amorphous SiO2 with 4.1 OH per nm², reaction O-H* + HfCp(OMe)3 → O-Hf(C5H5)(OMe)2* + MeOH (HfCp(OMe)3 = (cyclopentadienyl)trimethoxohafnium) at a full inhibitor layer of bis(dimethylamino)dimethylsilane (bound by SiMe2(NMe2)2 + H* → SiC4H12N* + C2H7N; 2.1 per nm²), less one molecule per cell,, 1.45 nm² cell, gas at 10 Pa by transition-state theory on rev-vdW-DF2//r2SCAN+rVV10 (remark: not checked against measurements; one patch of a glass that a learned potential made; the reference layer relaxed to a lower form; the slab has a lower form; with estimated vibrations) → log10 of the net turnover frequency in s⁻¹ at 150 °C, neglecting competing reactions -0.7, log10 of the net turnover frequency in s⁻¹ at 250 °C, neglecting competing reactions -1.6, log10 of the net turnover frequency in s⁻¹ at 350 °C, neglecting competing reactions -2.2
bare Ru(0001), reaction HfCp2Cl2 → Hf(C5H5)2Cl* + Cl* (HfCp2Cl2 = dichlorobis(cyclopentadienyl)hafnium), 1.01 nm² cell by rev-vdW-DF2//r2SCAN+rVV10 (remark: r2SCAN+rVV10 missed its lab check on barriers; a higher saddle may lie on the way; other bonds change too) → ETS − E(separated reactants) -1.72 eV, highest barrier measured from an on-path minimum 0.03 eV
gaseous GeMe(NMe2), name: (dimethylamido)(methyl)germanium by ωB97M-V without VV10//ωB97X-D3(BJ) → electric dipole moment 1.23 D
reaction 2 Ni(tmeda)Cl2(g) + 4/3 SiH2I2(g) → Ni2Si(s) + 2 tmeda(g) + 1/3 SiCl4(g) + 4/3 I2(g) + 8/3 HCl(g), tmeda: tetramethylethylenediamine by RPBE//rev-vdW-DF2 (remark: this method missed its lab check, putting depositions too far uphill) → ΔEel for the reaction -0.10 eV, ΔrG at 200 °C, pi = 1 bar for every gas -2.50 eV, ΔrG at 300 °C, pi = 1 bar for every gas -2.94 eV, ΔrG at 400 °C, pi = 1 bar for every gas -3.39 eV
antipolar orthorhombic Pbca Hf0.5Zr0.5O2, in-plane lattice fixed to the polar phase's (001) plane at -1% biaxial strain, most stable orientation of this phase, one Hf16Zr16O64 special quasirandom structure by HSE06 on r2SCAN+rVV10 geometries (remark: not checked against measurements) → ΔE relative to the polar Pca2_1 film -17.7 meV per formula unit
H-passivated Si(001)-(2×1), reaction SiH2(g) + H* → SiH3* (insertion in a surface bond) at a surface Si atom, 2.36 nm² surface cell by r2SCAN+rVV10 (remark: a structure isn't fully relaxed) → ZPE correction to the reaction energy, separated reactants → product 0.15 eV
InGaZnO4 (P2/m), F on O's site next to Li on Zn's site, Ga and Zn ordered in rows, charge +2, spin 1, on the O site with 3 In and 1 Zn at a mean 2.12 Å, about C1 symmetry, nucleus: O with 2 Ga at 1.86 to 2.11 Å and 2 Zn at 2.04 to 2.05 Å, 2.65 Å from the atom with the most spin by HSE06 → p-projected spin magnetization within the atom's PAW sphere 0.049 electrons
HfSiO4 (I41/amd), vacancy of O next to a vacancy of O, charge -3, spin 1/2, about C1 symmetry, nucleus: Hf with 6 O at 2.19 to 2.68 Å and 1 Hf at 3.06 Å, with the most spin by HSE06 (remark: hardly checked against measurements for such a metal; the orbital term is left out, and may be large; the isotropic part lacks core polarization) → A_iso(¹⁷⁷Hf) -39.3 MHz, axial hyperfine constant b of hafnium-177 with A∥ = a + 2b -9.99 MHz
solution-phase oxidation by HO2⁻ of the Ge–Si linkage in Ge(SiH3)(OH)2–SiH3 (a cluster mimicking SiGe, with water as solvent), 1 further explicit water, etchant at 1 mol/L, an alternative to the lowest path found, multistep oxidation by ωB97M-V/SMD//B3LYP-D4 (remark: this method missed its lab check; rough, as a constrained structure stands in for a saddle; with so few waters the separated reactants lie too high, so the etchant seems too reactive; ωB97M-V's barriers for Ge and SiGe are far above those from measured etch rates) → ΔG‡ at 25 °C (maximum rise in G from the reactants or any prior minimum) 38.1 kJ mol⁻¹
initially bare Pt(111), after adsorbing 3.7 Br per nm², removal of one surface atom as Pt(g), 0.80 nm² cell by rev-vdW-DF2//r2SCAN+rVV10 (remark: not checked against measurements; an upper bound) → removal energy of the most easily removed site found, with surface species providing any ligands 6.20 eV
α-Al2O3(0001) (hydroxylated, bridging OH: 15.3 nm⁻²), band of the Hf-O stretch of O bonded to two Al and Hf (mixed with the skeletal bend at Al bonded to six O; Al-O stretch of O bonded to two Al and Hf; one mode per cell) at the reacting site after the step O-H* + HfI4 → O-HfI3* + HI, cell area 1.4 nm² by PBEsol (remark: not checked against measurements; the product may have lower forms) → integrated IR absorption intensity per cell, polarised along the surface normal 100 km/mol
the gas-phase dissociation Mo(NH3) → Mo + NH3 by CCSD(T)//ωB97X-D3(BJ) (remark: not checked against measurements; a ground state's spin is unsure) → BDE(0 K) 0.23 eV
C15 LaPt2 (Fd-3m), r2SCAN-optimized geometry by r2SCAN with spin–orbit coupling → ballistic conductance per unit area across the (001) plane 0.266 ×10¹⁵ S/m², ballistic conductance per unit area across the (110) plane 0.274 ×10¹⁵ S/m², ballistic conductance per unit area across the (111) plane 0.282 ×10¹⁵ S/m²
2D MoS2 (one monolayer thick) after uptake of 11.5 O atoms per nm², reaction H2O(g) → O(surface) + H2(g), 1.40 nm² surface cell by r2SCAN+rVV10 (remark: not checked against measurements; a rebuilt layer, which a real surface needn't reach) → ΔEr averaged over coverage from 0 to this value 1.26 eV
bixbyite (Ia-3) In2O3 with a hydroxylated (111) face carrying bridging OH at an areal density of 3.4 nm⁻², C atom (in CH3O3S; bonded to 3 H and S) of the adsorbed product of the step OH* + MeSO3H → O3SMe* + H2O, surface coverage 0.56 nm⁻² by PBEsol ΔSCF on r2SCAN+rVV10 geometries (remark: not checked against measurements; the product may have lower forms) → C 1s CLS (ref.: C bonded to 3 H and S in MeSO3H gas) -1.34 eV
bilayer of GaSe-type In2SSe (Se-In-In-S from the bottom) on InSe in AbbA BaaB stacking, site order bottom to top, uppercase = anion, coherently strained layers by HSE06 on r2SCAN+rVV10 geometries (remark: not checked against measurements) → E_VBM − E_vac (top-side vacuum, k at 0.19 of Γ→K) -6.430 eV, VBM weight on layer 1 from the bottom 50 %, VBM weight on layer 2 from the bottom 50 %, conduction band minimum at Γ relative to the top vacuum level -4.476 eV, fraction of the CBM state localized on layer 1 from the bottom 34 %, fraction of the CBM state localized on layer 2 from the bottom 66 %
cleavage of the Si–Ge bond by aqueous HF2⁻ in the SiH(GeH3)(SiH3)-GeH3 cluster model of SiGe, associative pathway, 3 additional explicit waters, etchant concentration 1 mol/L by ωB97M-V/SMD//B3LYP-D4 (remark: this method missed its lab check; no saddle was found, so a constrained structure stands in for it) → ΔE_elec of the Si–Ge bond-breaking transition state TS2 vs. separated reactants 40.6 kJ mol⁻¹
cubic Li3 Pd1 (Fm-3m), r2SCAN-optimized geometry by LAK + Boltzmann transport with a constant mean free path (remark: the same calculation in r2SCAN missed its lab check) → ordinary low-field Hall coefficient RH at 295 K (negative for electrons) 2.71 ×10⁻¹⁰ m³/C
grain-boundary Co in fcc Rh, S11 (113)[1-10] symmetric tilt boundary, 0.84 nm² per solute atom by RPBE (remark: only its sign in r2SCAN was checked against measurements) → Δ(2γ_int) per solute atom in the Rice-Wang model, solute in the as-cleaved position (negative = embrittling) 0.00 eV
clean β-Si3N4(0001) surface, surface N atom (bonded to H and 2 Si; 0.3 Å below the adsorbate-free surface's top heavy atom) beside reacted HBr (split into Br (on Si) and H (on N)), surface coverage 0.67 nm⁻² by PBEsol ΔSCF on r2SCAN+rVV10 geometries (remark: its lab check passed, but had no case like this; the surface is metastable, as it has a lower form; other products may be lower) → N 1s core ionization energy (relative to the vacuum level of the surface with no adsorbate, calibrated using one experimental peak) 403.60 eV, N 1s CLS relative to the substrate component 0.79 eV
zinc-blende GaP (F-43m), titanium substitutional on gallium by HSE06 → nearest-neighbour Ti–P distance, charge state +1 2.37 Å, off-center distance of the Ti dopant, charge state +1 0.10 Å, nearest-neighbour Ti–P distance, charge state 0 2.40 Å, off-center distance of the Ti dopant, charge state 0 0.09 Å, nearest-neighbour Ti–P distance, charge state -1 2.41 Å, off-center distance of the Ti dopant, charge state -1 0.02 Å
SiHN(CH3)2* → SiN(CH3)2* + H* on the (10-12) surface of TaSi2 by non-spin-polarized r2SCAN+rVV10//rev-vdW-DF2 (remark: the same calculation in rev-vdW-DF2 missed its lab check; these minima needn't be the lowest) → forward Eb with the local minimum just ahead of the TS on the path as initial state 0.016 eV, barrier of the reverse reaction from the nearest minimum on the product side of the transition state 0.091 eV
isolated O⁰–Re⁰ atom pair, state: lowest found, energy reference: free atoms by scalar-relativistic ωB97M-V (remark: not checked against measurements) → pair potential V(r) at r = 0.2 Å 9377.3 eV, pair potential V(r) at r = 0.25 Å 5751.5 eV, pair potential V(r) at r = 0.3 Å 3731.1 eV, pair potential V(r) at r = 0.35 Å 2486.2 eV, pair potential V(r) at r = 0.4 Å 1710.3 eV, pair potential V(r) at r = 0.45 Å 1213.8 eV
initially bare Ir(111), after adsorbing 5.2 Br per nm², reaction HBr(g) → Br(surface) + 1/2 H2(g), 0.76 nm² cell by r2SCAN+rVV10 (remark: this method missed its lab check) → ΔEr averaged over coverage from 0 to this value -1.47 eV
isolated Na⁰–K⁰ atom pair, lowest-lying electronic state obtained by scalar-relativistic r2SCAN → E(HOMO) at a distance of 2.6 Å -3.01 eV, E(HOMO) at a distance of 2.8 Å -2.95 eV
transition state of the gas-phase reaction Al(CH3CH(CH3)O)(CH3)2 + Si(OH)3(Si(OH)3) → Al(Si(OH)3)(CH3)2 + Si(OH)3(OCH(CH3)2), singlet path, step 2 of 2; second reactant: a molecular model of an oxygen vacancy, which is an Si-Si bond; surface modeled: silica by ωB97X-D3(BJ) (remark: another of the model's groups binds in the highest saddle, which may lie too low) → Al-O bond length (bond that breaks during the reaction) 2.01 Å, Mayer bond order of the Al–O bond broken in the reaction 0.39, bond length d_Si–Si of the cleaving bond 3.48 Å, Mayer index for the Si–Si bond that undergoes scission 0.10, Al-Si bond distance (bond that forms during the reaction) 2.63 Å, Al-Si Mayer bond order (bond formed by the reaction) 0.48
amorphous In-Zn oxide (In:Zn = 1:3), O atom (bonded to 2 In and 1 Zn at 1.94 to 2.14 Å), defect-free, quenched sample 4 by HSE06 on r2SCAN geometries (remark: such values missed their lab check; a learned potential made the glass) → ¹⁷O QCC (C_Q) 3.85 MHz
single W adatom on the Mo(110) surface alloy with 25 at.% Co in the outermost layer by transition-state theory on RPBE with PBEsol's prefactor (remark: not checked against measurements; the added element's arrangement is assumed) → hop frequency per pathway in the easiest direction at 25 °C 9.6e-08 s⁻¹, hop frequency per pathway in the easiest direction at 100 °C 0.00076 s⁻¹, hop frequency per pathway in the easiest direction at 250 °C 21 s⁻¹, hop frequency per pathway in the easiest direction at 400 °C 6200 s⁻¹
the second intermediate in the aqueous cleavage of the Sn-O bond of Sn(OH)3-OSn(OH)3 (a cluster model of SnO2) by H2SO4, 3 further explicit waters, etchant at 1 mol/L, its parts already together, a path on which the metal first binds the new group; at this point: with the bond whole and a new group other than water on the metal by ωB97M-V/SMD//B3LYP-D4 → WBI(Sn–O_leaving) 0.14, IAO charge on the central Sn atom 1.96 e, IAO charge q(O) of the leaving atom -0.69 e
Pt5ZnP (P4/mmm), r2SCAN structure by r2SCAN + Boltzmann transport with a constant mean free path (remark: this method missed its lab check) → apparent carrier density 1/(e·abs(⟨RH⟩)) at 295 K 1.49 ×10²² cm⁻³, ratio of Hall mobility to mean free path (in nm) at 295 K 2.82 cm²/(V s)
Ta(CH3CH(CH2)CH3)F4 surface species on the Al-terminated (110) facet of Al3Ta by rev-vdW-DF2 → minimum Ta-Ta bond length between adsorbate and surface 2.72 Å, shortest Ta-Al distance (adsorbate Ta, surface Al) 2.95 Å, shortest F-Al distance (adsorbate F, surface Al) 1.81 Å, length of the Ta–C bond in the adsorbed state 2.21 Å, maximum C-C bond length within the adsorbate 1.54 Å, longest tantalum-fluorine bond length in the adsorbate 2.18 Å
wz-AlN with a cation-site B concentration of 8.33%, (0001) film, +2% epitaxial strain, one Al44B4N48 SQS supercell by r2SCAN+rVV10 (remark: not checked against measurements) → lattice parameter a 3.122 Å, unit-cell edge c 4.848 Å